Simulation summary

RbCeNiSe3 [Cmcm] / r2SCAN+rVV10 / maximum local spin magnetic moment μ$_{spin}$ within a sphere: 1.00 Bohr magnetons